FeGa5La [P4/mmm, #123] by HSE06 hybrid DFT (remark: not the ground state; doubtful; without LO-TO splitting) -> highest Γ-point phonon frequency 243 cm⁻¹
LaMgNi2Si2 [P-3m1, #164] by LAK -> calculated band gap 0.0 eV